According to ωB97X-D3(BJ), the reactant complex of the gas-phase reaction MoOF4 + cyclo[NHSiH2NHSiH2] → Mo(cyclo[NSiH2NHSiH2])(OH)F4 (singlet; second reactant: a molecular model of a silazane ring of two Si; surface modeled: silicon nitride) (remark: a structure keeps a stray imaginary mode) has a ΔS(298 K, 1 bar) relative to separated reactants of -171.8 J/(mol K).
According to ωB97X-D3(BJ), the product complex of the gas-phase silylation Ti(N(CH3)2)4 + SiH4 → Ti(N(CH3)2)3(SiH3) + HN(CH3)2 (singlet) has a ΔS(298 K, 1 bar) relative to separated reactants of -151.7 J/(mol K) and a Hirshfeld charge of the first reactant fragment of 0.12 e.
According to ωB97X-D3(BJ), an intermediate of the gas-phase silylation Rh(CH2CHCHCH2)Cp + SiH4 → Rh(CH2CHCHCH2)(SiH3) + CpH (singlet, whose only reacting bonds are the old Rh-C and the new Rh-Si, off the path) has a ΔS(298 K, 1 bar) relative to separated reactants of -132.6 J/(mol K), a rhodium–hydrogen interatomic distance for the additional bond joining the reactants of 1.55 Å, a Mayer bond order for the additional inter-reactant Rh-H bond of 0.72 and a Hirshfeld charge of the first reactant fragment of 0.20 e.
At the ωB97X-D3(BJ) level, the pre-reaction adduct in the vapor-phase ligand substitution NbF₅ + SiH₃N(CH₃)₂ → Nb(N(CH₃)₂)F₄ + SiH₃F (spin-zero state) shows a ΔS(298 K, 1 bar) relative to separated reactants of -188.1 J/(mol K) and a Hirshfeld charge of the first reactant fragment of -0.19 e.
At the ωB97X-D3(BJ) level, the entrance-channel complex of the gas-phase NbF₅ + SiCl₃ → NbF₄ + SiCl₃F abstraction (spin doublet) shows a ΔS(298 K, 1 bar) relative to separated reactants of -147.6 J/(mol K), a niobium–chlorine interatomic distance for the additional bond joining the reactants of 2.82 Å, a Mayer bond order for the additional inter-reactant Nb-Cl bond of 0.33, a Hirshfeld charge of the first reactant fragment of -0.15 e and a total spin population on the atoms of the first reactant of 0.03.
At the ωB97X-D3(BJ) level, the reactant complex (RC) for the insertion reaction MoO₂Cl₂ + SiCl₂ → MoO₂(SiCl₃)Cl in the gas phase (spin-zero state) shows a ΔS(298 K, 1 bar) relative to separated reactants of -170.5 J/(mol K), a molybdenum–chlorine interatomic distance for the additional bond joining the reactants of 2.74 Å, a Mayer bond order for the additional inter-reactant Mo-Cl bond of 0.44, an oxygen–silicon interatomic distance for the additional bond joining the reactants of 1.90 Å, a Mayer bond order for the additional inter-reactant O-Si bond of 0.60 and a Hirshfeld charge of the first reactant fragment of 0.12 e.
At the ωB97X-D3(BJ) level, the reactant adduct in the vapor-phase ligand-exchange step SiH₂Cl₂ + AlI₃ → SiH₂ClI + AlClI₂ (spin-zero state) shows a ΔS(298 K, 1 bar) relative to separated reactants of -154.3 J/(mol K) and a Hirshfeld charge of the first reactant fragment of 0.20 e.
At the ωB97X-D3(BJ) level, the reactant complex of the gas-phase abstraction CuCl + H → Cu + HCl (spin doublet) shows a ΔS(298 K, 1 bar) relative to separated reactants of -92.9 J/(mol K), a copper–hydrogen interatomic distance for the additional bond joining the reactants of 1.48 Å, a Mayer bond order for the additional inter-reactant Cu-H bond of 0.92, a Hirshfeld charge of the first reactant fragment of 0.16 e and a total spin population on the atoms of the first reactant of 0.83.
According to ωB97X-D3(BJ), the reactant complex of the gas-phase reaction Ti(N(CH3)2)4 + Si(OH)(NH2)3 → Ti(OSi(NH2)3)(N(CH3)2)3 + HN(CH3)2 (singlet; second reactant: a molecular model of a silanol on nitride; surface modeled: silicon nitride) has a ΔS(298 K, 1 bar) relative to separated reactants of -192.2 J/(mol K) and a Hirshfeld charge of the first reactant fragment of 0.09 e.
According to ωB97X-D3(BJ), the prereaction complex for SiCl₃(CH₂CH₂CH₃)(g) + Si(OSiH₃)₃(g) → SiCl₂(CH₂CH₂CH₃)(g) + SiCl(OSiH₃)₃(g) (doublet; second reactant: a molecular model of an E′ centre, which is a threefold Si with an unpaired electron; surface modeled: silica) has a ΔS(298 K, 1 bar) relative to separated reactants of -201.2 J/(mol K), a Hirshfeld charge of the first reactant fragment of 0.11 e and a total spin population on the atoms of the first reactant of 0.00.
At the ωB97X-D3(BJ) level, the product complex of the gas-phase abstraction Co(tmeda)Cl2 + SiH3 → Co(tmeda)Cl + SiH3Cl (triplet; tmeda: tetramethylethylenediamine) (remark: spin-contaminated) shows a ΔS(298 K, 1 bar) relative to separated reactants of -160.8 J/(mol K), a cobalt–silicon interatomic distance for the additional bond joining the reactants of 2.31 Å, a Mayer bond order for the additional inter-reactant Co-Si bond of 0.61, a cobalt–hydrogen interatomic distance for the additional bond joining the reactants of 1.61 Å, a Mayer bond order for the additional inter-reactant Co-H bond of 0.40 and a Hirshfeld charge of the first reactant fragment of -0.07 e.
At the ωB97X-D3(BJ) level, the prereaction complex for Si(CH₃)₃(OCH₃)(g) + HOSiH₂OSiH₂OH(g) → Si(CH₃)₃(OSiH₂OSiH₂OH)(g) + CH₃OH(g) (singlet; path: proton relay through the neighboring OH; second reactant: a molecular model of a pair of neighbouring silanols; surface modeled: silica) shows a ΔS(298 K, 1 bar) relative to separated reactants of -185.7 J/(mol K) and a Hirshfeld charge of the first reactant fragment of 0.18 e.
According to ωB97X-D3(BJ), the reactant complex of the gas-phase oxidative addition Ir(acac)(CO) + HI → IrH(acac)I(CO) (singlet; acac: acetylacetonate) has a ΔS(298 K, 1 bar) relative to separated reactants of -137.0 J/(mol K) and a Hirshfeld charge of the first reactant fragment of -0.25 e.
At the ωB97X-D3(BJ) level, an intermediate of the gas-phase silylation Ir(CH2CHCHCH2)Cp + SiH4 → Ir(CH2CHCHCH2)(SiH3) + CpH (singlet, whose only reacting bonds are the old Ir-C and the new Ir-Si) shows a ΔS(298 K, 1 bar) relative to separated reactants of -127.3 J/(mol K), an iridium–hydrogen interatomic distance for the additional bond joining the reactants of 1.58 Å, a Mayer bond order for the additional inter-reactant Ir-H bond of 0.80 and a Hirshfeld charge of the first reactant fragment of 0.16 e.
At the ωB97X-D3(BJ) level, the product complex of the gas-phase ligand exchange Co(CH2CHCH2)(CO)3 + SiH2Cl2 → CoH(CO)3 + SiHCl2CH2CHCH2 (singlet) shows a ΔS(298 K, 1 bar) relative to separated reactants of -182.7 J/(mol K) and a Hirshfeld charge of the first reactant fragment of -0.04 e.
According to ωB97X-D3(BJ), the entrance-channel complex of the gas-phase RhCl₃ + SiCl₃ → RhCl₂ + SiCl₄ abstraction (spin doublet) (remark: a ground state's spin is unsure) has a ΔS(298 K, 1 bar) relative to separated reactants of -174.9 J/(mol K).
At the ωB97X-D3(BJ) level, the reactant complex of the gas-phase abstraction Ir(MeCp)(chd) + Cl → Ir(cyclo[C(CH2)CHCHCHCH])(chd) + HCl (doublet; chd: 1,3-cyclohexadiene) shows a ΔS(298 K, 1 bar) relative to separated reactants of -117.5 J/(mol K), an iridium–chlorine interatomic distance for the additional bond joining the reactants of 2.46 Å, a Mayer bond order for the additional inter-reactant Ir-Cl bond of 0.69, a Hirshfeld charge of the first reactant fragment of 0.33 e and a total spin population on the atoms of the first reactant of 0.88.
According to ωB97X-D3(BJ), the MoO₂Br₂···HCHO reactant complex on the gas-phase addition pathway to Mo(HCOO)(OH)Br₂ (spin-zero state) has a ΔS(298 K, 1 bar) relative to separated reactants of -145.8 J/(mol K), a molybdenum–oxygen interatomic distance for the additional bond joining the reactants of 2.56 Å, a Mayer bond order for the additional inter-reactant Mo-O bond of 0.20 and a Hirshfeld charge of the first reactant fragment of -0.13 e.
According to ωB97X-D3(BJ), the reactant complex of the gas-phase ligand exchange RhH(CO)4 + AlCl3 → RhCl(CO)4 + AlHCl2 (singlet) has a ΔS(298 K, 1 bar) relative to separated reactants of -165.1 J/(mol K), a rhodium–aluminum interatomic distance for the additional bond joining the reactants of 2.60 Å, a Mayer bond order for the additional inter-reactant Rh-Al bond of 0.32 and a Hirshfeld charge of the first reactant fragment of 0.48 e.
According to ωB97X-D3(BJ), the product complex of the gas-phase protolysis Ir(MeCp)(cod) + HI → Ir(cod)I + MeCpH (singlet; MeCpH: 1-methylcyclopentadiene, cod: 1,5-cyclooctadiene) has a ΔS(298 K, 1 bar) relative to separated reactants of -165.3 J/(mol K) and a Hirshfeld charge of the first reactant fragment of 0.21 e.
According to ωB97X-D3(BJ), the product-side complex on the gas-phase ligand-exchange pathway from SiH₂I₂ + Al(CH₃)₃ to SiHI₂CH₃ + AlH(CH₃)₂ (spin-zero state) has a ΔS(298 K, 1 bar) relative to separated reactants of -163.3 J/(mol K), an iodine–aluminum interatomic distance for the additional bond joining the reactants of 2.85 Å, a Mayer bond order for the additional inter-reactant I-Al bond of 0.33 and a Hirshfeld charge of the first reactant fragment of 0.07 e.
At the ωB97X-D3(BJ) level, the product complex of the gas-phase protolysis IrCp(CO)2 + CH3OH → Ir(CH3O)(CO)2 + CpH (spin-zero state) shows a ΔS(298 K, 1 bar) relative to separated reactants of -156.6 J/(mol K) and a Hirshfeld charge of the first reactant fragment of 0.21 e.
At the ωB97X-D3(BJ) level, the reactant complex of the gas-phase ligand exchange WF6 + AlI3 → WF5I + AlFI2 (singlet) shows a ΔS(298 K, 1 bar) relative to separated reactants of -145.7 J/(mol K) and a Hirshfeld charge of the first reactant fragment of 0.25 e.
According to ωB97X-D3(BJ), the product complex of the gas-phase protolysis Hf(N(CH3)2)4 + HCl → Hf(N(CH3)2)3Cl + HN(CH3)2 (singlet) has a ΔS(298 K, 1 bar) relative to separated reactants of -158.1 J/(mol K) and a Hirshfeld charge of the first reactant fragment of 0.17 e.